Calculated properties

Calculations on AlIn2N2P (space group P3m1) with DFT (LDA) yield an average DOS within approximately ±0.2 eV of the Fermi level of 0.120 states/eV per atom. Calculations on cubic RhLi7 (space group Fm-3m, cubic) with DFT-HSE06 yield an average DOS within approximately ±0.2 eV of the Fermi level of 0.320 states/eV per atom. Calculations on monoclinic Au2In (space group C2/m, monoclinic) with DFT-r2SCAN yield an average DOS within approximately ±0.2 eV of the Fermi level of 0.253 states/eV per atom. Calculations on ScHfAu4Si2 (space group Amm2) (-1.6% biaxial strain in the (001) plane) with r2SCAN-L yield an average DOS within approximately ±0.2 eV of the Fermi level of 0.265 states/eV per atom. Calculations on tetragonal YSn2N3 (space group I4/mmm, tetragonal) with OFR2 yield an average DOS within approximately ±0.2 eV of the Fermi level of 0.288 states/eV per atom. Calculations on cubic CeGa (space group Pm-3m, cubic) with PBEsol+D3(BJ) yield an average DOS within approximately ±0.2 eV of the Fermi level of 3.336 states/eV per atom, a Fermi-surface average of vF of 1.110 10⁵ m/s, a spin polarization near the Fermi level of 69.25 %, a largest single-site spin moment (m_max) of 0.547 Bohr magnetons and a relative total energy (Cmcm phase taken as zero) of -12.58 meV/atom. With DFT-PBEsol, we obtain for tetragonal CoNi2Al (space group P4/mmm, tetragonal) (on the lattice of CoNi2Ga) an average DOS within approximately ±0.2 eV of the Fermi level of 1.061 states/eV per atom, a Fermi-surface average of vF of 2.129 10⁵ m/s, a spin polarization near the Fermi level of -65.91 %, a largest single-site spin moment (m_max) of 1.138 Bohr magnetons, a magnetocrystalline anisotropy energy (positive for an easy axis) of 0.120 meV/atom and an E_MCA/V (easy axis positive) of 1.742 MJ/m³. With DFT-HSE06, we obtain for Pb3Ge2Sn (space group I-4m2) (-2.25% biaxial strain in the (001) plane) an average DOS within approximately ±0.2 eV of the Fermi level of 0.200 states/eV per atom. Calculations on hexagonal LaFe2Ga (space group P6_3/mmc, hexagonal) with DFT-r2SCAN (remark: doubtful: two programs disagree under PBEsol) yield an average DOS within approximately ±0.2 eV of the Fermi level of 0.645 states/eV per atom, a spin polarization near the Fermi level of 2.56 % and a largest single-site spin moment (m_max) of 2.583 Bohr magnetons. Calculations on Fe2ClI5 (space group Amm2) with rev-vdW-DF2 yield an average DOS within approximately ±0.2 eV of the Fermi level of 0.978 states/eV per atom, a spin polarization near the Fermi level of 19.03 % and a largest single-site spin moment (m_max) of 3.260 Bohr magnetons. Calculations on monoclinic TaWCo3 (space group Cc, monoclinic) with DFT-PBEsol yield an average DOS within approximately ±0.2 eV of the Fermi level of 0.798 states/eV per atom. With DFT-HSE06, we obtain for tetragonal Ti2Rh (space group I4/mmm, tetragonal) (+3% uniaxial strain along [001], other dimensions held) an average DOS within approximately ±0.2 eV of the Fermi level of 0.348 states/eV per atom, a Fermi-surface average of vF of 5.318 10⁵ m/s, a strain energy of 10.91 meV/atom and a uniaxial tensile stress (negative in compression) of 7.385 GPa. With DFT-r2SCAN, we obtain for cubic Ni6NAsBi2 (space group Fm-3m, cubic) an average DOS within approximately ±0.2 eV of the Fermi level of 0.422 states/eV per atom. Calculations on trigonal Au3InBi (space group P3m1, trigonal) with DFT (LDA) yield an average DOS within approximately ±0.2 eV of the Fermi level of 0.348 states/eV per atom. With DFT-PBEsol, we obtain for tetragonal Zr4TaC5 (space group I4/m, tetragonal) an average DOS within approximately ±0.2 eV of the Fermi level of 0.207 states/eV per atom. Calculations on monoclinic Ti5Rh (space group C2/m, monoclinic) with DFT-PBEsol yield an average DOS within approximately ±0.2 eV of the Fermi level of 1.429 states/eV per atom. With BEEF-vdW, we obtain for hexagonal Mg3Y3Au2Cu (space group P-62m, hexagonal) (-2.4% biaxial strain in the (11-20) plane) an average DOS within approximately ±0.2 eV of the Fermi level of 0.757 states/eV per atom. Calculations on orthorhombic ScRh2Ga (space group Cmcm, orthorhombic) with DFT-r2SCAN yield an average DOS within approximately ±0.2 eV of the Fermi level of 0.528 states/eV per atom. With rev-vdW-DF2, we obtain for tetragonal TaPd6Bi (space group P4/mmm, tetragonal) an average DOS within approximately ±0.2 eV of the Fermi level of 0.657 states/eV per atom. Calculations on trigonal Sc2AuGa3 (space group P3m1, trigonal) (+3.6% shear strain between [0001] and [11-20]) with DFT-r2SCAN yield an average DOS within approximately ±0.2 eV of the Fermi level of 0.230 states/eV per atom, a strain energy of 5.129 meV/atom and a τ_shear of 2.484 GPa. Calculations on monoclinic Hf2PtGe (space group P2_1/m, monoclinic) (+0.5% biaxial strain in the (001) plane) with DFT-HSE06 yield an average DOS within approximately ±0.2 eV of the Fermi level of 0.443 states/eV per atom, a strain energy of 0.803 meV/atom and an average in-plane stress (σxx + σyy)/2 (tensile > 0) of 1.298 GPa. Calculations on CsCl-type YPd with WC yield an average DOS within approximately ±0.2 eV of the Fermi level of 0.604 states/eV per atom and a Fermi-surface average of vF of 7.232 10⁵ m/s. Calculations on monoclinic Y4SeS4 (space group C2/m, monoclinic) (on the lattice of Sc4SeS4) with DFT-r2SCAN yield an average DOS within approximately ±0.2 eV of the Fermi level of 0.294 states/eV per atom. Calculations on cubic PtSn (space group Pm-3m, cubic) with DFT-r2SCAN yield an average DOS within approximately ±0.2 eV of the Fermi level of 0.498 states/eV per atom, a Fermi-surface average of vF of 7.736 10⁵ m/s and a relative total energy (P63/mmc phase taken as zero) of 449.9 meV/atom.